Calculated properties

HSE06-D3(BJ)//r2SCAN+rVV10 with a ωB97M-V cluster correction predicts that the etch step (*O)3Si(OCH3) + HCl(g) → (*O)3SiCl + CH3OH(g) (HCl replacing OCH3) on α-cristobalite SiO2(101) with 4.9 single silanols per nm² (1.63 nm² cell) (remark: not checked against measurements) has an adsorption energy before reaction (negative if bound) of -0.40 eV, a reaction energy (from the separated reactants to the separated products) of 0.23 eV, a reaction energy (from the separated reactants to the adsorbed products, before desorption) of -0.05 eV and a desorption energy of the gaseous product of 0.28 eV.